- isolated system of one neutral iron atom and one neutral lanthanum atom, putative electronic ground state: scalar-relativistic r²SCAN relative energy E_rel of the second-lowest vs. the lowest electronic configuration found at 1.8 Å 0.26 eV, relative energy E_rel of the second-lowest vs. the lowest electronic configuration found at 2 Å 0.81 eV